wurtzite GeC in P63mc, (10-10) surface, 5.6 Å film, hydrogen-capped by HSE06@PBE => electron affinity 1.17 eV
K2PdCl6 in Fm-3m, (111) surface, 11.5 Å film by r2SCAN => electron affinity 5.67 eV
GaLiO<sub>2</sub> in Pna2<sub>1</sub>, orthorhombic, (100) slab, 10.8 Å film by PBEsol => electron affinity 3.75 eV
Sb4SeSTe4 in Pm, sheet, 1 layer by r2SCAN+rVV10 (remark: doubtful) => electron affinity 4.27 eV
ε-GaTe, 2D form, 1 layer by PBE+D3(BJ) => electron affinity 3.80 eV
TiPt2TeSSe4, sheet by HSE06 => electron affinity 4.46 eV
MgGeP<sub>2</sub> in Pna2<sub>1</sub>, orthorhombic, (010) slab, 16.3 Å film by PBE => electron affinity 4.07 eV
SnSi<sub>2</sub>Ge<sub>3</sub> in Imm2, orthorhombic, (010) slab, 12.1 Å film, hydrogen-capped by HSE06@PBE => electron affinity 3.31 eV
β-ZrNCl, 2D form, 1 layer by r2SCAN+D3(BJ) => electron affinity 4.71 eV
GaInSeS, 2D form by r2SCAN (remark: doubtful) => electron affinity 4.24 eV
rocksalt BaSe, (001) slab, 10.0 Å film by PBE => electron affinity 2.26 eV; vs measured: BaSe (cubic, Fm-3m): electron affinity 0.95 eV (298 K)
SnSb<sub>2</sub>Se<sub>2</sub>Te<sub>2</sub> in R3m, rhombohedral, 2D form, 1 layer by PBE+D3(BJ) (remark: doubtful) => electron affinity 4.64 eV
KSb<sub>2</sub> in C2/m, monoclinic, (010) slab, 8.4 Å film by r2SCAN => electron affinity 3.55 eV
SnGe<sub>2</sub>SeTe<sub>2</sub> in P3m1, trigonal, (11-20) slab, 6.4 Å film by LDA (remark: doubtful: the cell's symmetry or starting geometry may have kept it from a lower structure) => electron affinity 4.41 eV
Al<sub>4</sub>GaAs<sub>4</sub>Sb in R3m, rhombohedral, (11-20) slab, 6.2 Å film by optB88-vdW => electron affinity 4.85 eV
tetragonal LaOCl in P4/nmm, tetragonal, (101) slab, 14.2 Å film by HSE06+D3(BJ)-ATM => electron affinity 1.52 eV